Ga$_{3}$NPAs (space group P3m1), +1.2% biaxial strain in the (11-20) plane / DFT-PBEsol / electronic DOS in a window of about ±0.2 eV centered on the Fermi energy: 0.089 states/eV per atom / strain-induced change in total energy: 3.013 meV atom⁻¹ / average in-plane stress (σ$_{xx}$ + σ$_{yy}$)/2 (tensile > 0): 2.095 GPa
LaLuO3 (space group P3m1), -2.4% biaxial strain in the (0001) plane / GW (G0W0 from PBE) (remark: doubtful: the result may have an error that comes from the set-up or the analysis) / calculated direct band gap: 4.779 eV; vs lab value: unstrained LaLuO3 (perovskite, Pnma): optical gap = 5.6 eV
Hf$_{2}$LaKSe$_{6}$ (space group P4/mmm) / DFT-PBEsol / calculated energy band gap: 0.00 eV
Al$_{2}$AsP (space group P$\bar{4}$m2), +3% uniaxial strain along [001] / DFT (LDA) / mean atomic volume: 21.4 Å³/atom
B2 IrAl, on the lattice of AlCu / LAK / calculated energy band gap: 0.00 eV
WTiN (space group P3m1), +3% uniaxial strain along [0001] / DFT-PBE / mean transverse normal strain: -0.906 %
AlCuPt (space group I4mm) / DFT-r2SCAN / calculated energy band gap: 0.00 eV
copper indium oxide (CuInO$_{2}$) (space group P4mm) / optB88-vdW / electronic DOS in a window of about ±0.2 eV centered on the Fermi energy: 0.296 states/eV per atom / avg. Fermi velocity v$_{F}$: 5.602 10⁵ m/s
Fe4Co3 (space group R3) / DFT-r2SCAN (remark: doubtful: it includes the strain energy of another functional's geometry) / E$_{form}$: 0.03 eV per atom
AlGa$_{2}$In$_{2}$Sb$_{5}$ (space group Imm2), +1.5% biaxial strain in the (001) plane / DFT-PBE / longest Al bond length in the first coordination shell: 2.726 Å / strain component in the direction normal to (001): -1.478 %
WIrO$_{5}$ (space group I4mm) / LAK / electronic DOS in a window of about ±0.2 eV centered on the Fermi energy: 0.354 states/eV per atom
MoSiC$_{2}$ (space group P3m1), P3m1 order with 38% unlike pairs / DFT-PBEsol (remark: doubtful: it includes the strain energy of another functional's geometry) / E$_{form}$: 0.24 eV per atom